Simulation summary

We ran PBEsol on hexagonal PdSe (palladium(II) selenide) (P6_3/mmc) and found that its softest optical mode frequency at q = 0 (negative if unstable) is 86.59 cm⁻¹.
We ran PBE on rhombohedral ordered Ca0.5Ba0.5S (R-3m) and found that its volume is 28 Å3/atom.